Simulation summary

A Ga atom (bonded to 4 O; 3.76 Å from the defect) at an O vacancy (charge +2; the missing O was bonded to 2 In and 1 Ga; nearest metals Ga at 2.0 Å, In at 2.4 Å, Zn at 2.8 Å, Ga at 2.8 Å and In at 2.8 Å) in amorphous InGaZnO4 of low density (4.75 g/cm³) was studied in r2SCAN (remark: not checked against measurements; a learned potential made the glass; includes a lasting rearrangement of the glass; without the cell's charged background, about 0.2 eV higher per unit of positive charge; with the core hole its sign may differ), where its initial-state contribution to the Ga 1s binding energy shift from the average over Ga atoms in the defect-free film equals 0.37 eV and its initial-state Ga 1s core-level shift (CLS) from the same atom's binding energy in the pristine structure equals 0.23 eV.